HfN [Fm-3m], randomly placed W atoms on Hf sites, 2.9 per 100 lattice sites, or 6% of the Hf sites / DFT-PBEsol / typical W–W NN distance 4.82 Å / typical interatomic distance from tungsten to the closest hafnium atom 3.03 Å / typical interatomic distance from tungsten to the closest nitrogen atom 2.21 Å / typical Hf–Hf NN distance 3.13 Å / typical interatomic distance from hafnium to the closest nitrogen atom 2.22 Å / typical N–N NN distance 3.13 Å
tungsten disilicide [I4/mmm], randomly distributed substitutional W on Si sites, 3.2 defects per 100 lattice sites, i.e. 5% of the Si sublattice / DFT-PBEsol / typical W–W NN distance 3.10 Å / typical interatomic distance from tungsten to the closest silicon atom 2.59 Å / typical Si–Si NN distance 2.60 Å